r2SCAN+rVV10 on rev-vdW-DF2 geometries run on (110) face of bare tungsten, ordered monolayer of the thiol C8H18S (R-SH → RS* + ½ H2, R = octyl) (remark: not checked against measurements; a small difference, which magnifies errors) finished: reaction energy per added molecule (on going from 3.54 to 4.04 per nm², negative if favourable) = -2.6 eV
BEEF-vdW on rev-vdW-DF2 geometries run on (110) face of bare tantalum, ordered monolayer of the alkyne C6H10 (R-C≡CH → RCC* + ½ H2, R = butyl) (remark: not checked against measurements; a small difference, which magnifies errors) finished: reaction energy per added molecule (on going from 3.72 to 4.35 per nm², negative if favourable) = -4.0 eV, reaction energy per added molecule (on going from 4.35 to 5.21 per nm², negative if favourable) = -2.3 eV
optB88-vdW on rev-vdW-DF2 geometries run on bare rutile GeO2(110), ordered monolayer of the phosphonic acid C8H19O3P (R-PO(OH)2 → RPO3H* + H*, R = octyl, H* on a surface anion) (remark: not checked against measurements; sensitive to the slab's thickness; a small difference, which magnifies errors; at one density or more, not every molecule is bonded to the surface; at one density or more, a proton has passed between the heads, so the equation gives their average form) finished: reaction energy per added molecule (on going from 3.74 to 4.20 per nm², negative if favourable) = -2.3 eV
BEEF-vdW on rev-vdW-DF2 geometries run on (111) face of bare rhodium, ordered monolayer of the carboxylic acid C5H10O2 (R-COOH → RCOO* + ½ H2, R = butyl) (remark: not checked against measurements; a small difference, which magnifies errors) finished: reaction energy per added molecule (on going from 4.02 to 4.60 per nm², negative if favourable) = -0.4 eV, reaction energy per added molecule (on going from 4.60 to 5.36 per nm², negative if favourable) = -0.4 eV
optB88-vdW on rev-vdW-DF2 geometries run on pristine Cu2O(111), ordered monolayer of the carboxylic acid C8H8O2 (R-COOH → RCOO* + H*, R = benzyl, H* on a surface anion) (remark: not checked against measurements; a non-stoichiometric surface may be more stable; a small difference, which magnifies errors; at one density or more, not every molecule is bonded to the surface; at one density or more, protons moved, so the layer isn't quite the equation's product; at one density or more, includes a rearrangement of the surface) finished: reaction energy per added molecule (on going from 3.23 to 4.84 per nm², negative if favourable) = -1.6 eV
r2SCAN+rVV10 on rev-vdW-DF2 geometries run on bare WC(0001), ending in W, ordered monolayer of the amine C18H39N (R-NH2 → RNH2*, R = octadecyl) (remark: not checked against measurements; a small difference, which magnifies errors) finished: reaction energy per added molecule (on going from 3.90 to 4.55 per nm², negative if favourable) = -2.3 eV, reaction energy per added molecule (on going from 4.55 to 5.47 per nm², negative if favourable) = -1.9 eV
rev-vdW-DF2 run on pristine RuAl(110), ordered monolayer of the phosphonic acid C4H11O3P (R-PO(OH)2 → RPO3* + H2, R = butyl) (remark: not checked against measurements; r2SCAN+rVV10's magnetism here may be an artefact; a small difference, which magnifies errors; at one density or more, the molecules pull a cation off the surface, and may etch it) finished: reaction energy per added molecule (on going from 3.19 to 3.99 per nm², negative if favourable) = 0.6 eV
optB88-vdW on rev-vdW-DF2 geometries run on (100) face of bare copper, ordered monolayer of the phosphonic acid C12H24F3O3P (R-PO(OH)2 → RPO3H* + ½ H2, R = 12,12,12-trifluorododecyl) (remark: not checked against measurements; a small difference, which magnifies errors) finished: reaction energy per added molecule (on going from 3.16 to 3.94 per nm², negative if favourable) = -3.8 eV, reaction energy per added molecule (on going from 3.94 to 4.51 per nm², negative if favourable) = -3.3 eV
rev-vdW-DF2 run on pristine RuO2(110), ordered monolayer of the sulfonic acid C8H18O3S (R-SO3H → RSO3* + H*, R = octyl, H* on a surface anion) (remark: not checked against measurements; r2SCAN+rVV10's magnetism here may be an artefact; a small difference, which magnifies errors; at one density or more, not every molecule is bonded to the surface; at one density or more, protons moved, so the layer isn't quite the equation's product; at one density or more, without spin, though the layer may be magnetic) finished: reaction energy per added molecule (on going from 3.40 to 5.10 per nm², negative if favourable) = -1.4 eV
optB88-vdW on rev-vdW-DF2 geometries run on pristine NiAl(110), ordered monolayer of the carboxylic acid C3H6O2 (R-COOH → RCOO* + ½ H2, R = ethyl) (remark: not checked against measurements; a small difference, which magnifies errors) finished: reaction energy per added molecule (on going from 3.46 to 4.33 per nm², negative if favourable) = -2.0 eV
rev-vdW-DF2 run on (111) face of bare silver, ordered monolayer of the phosphonic acid C6H6F9O3P (R-PO(OH)2 → RPO3H* + ½ H2, R = 1H,1H,2H,2H-perfluorohexyl) (remark: not checked against measurements; a small difference, which magnifies errors) finished: reaction energy per added molecule (on going from 2.32 to 2.78 per nm², negative if favourable) = -1.5 eV, reaction energy per added molecule (on going from 2.78 to 3.47 per nm², negative if favourable) = -1.5 eV
BEEF-vdW on rev-vdW-DF2 geometries run on bare CoSi2(111), ending in a Si-Co-Si trilayer, ordered monolayer of the phosphonic acid C8H19O3P (R-PO(OH)2 → RPO3H* + ½ H2, R = octyl) (remark: not checked against measurements; a small difference, which magnifies errors; at one density or more, a packing that reacted further is lower, so the layer may not last; at one density or more, a proton has passed between the heads, so the equation gives their average form; at one density or more, includes a rearrangement of the surface) finished: reaction energy per added molecule (on going from 3.28 to 4.10 per nm², negative if favourable) = -2.1 eV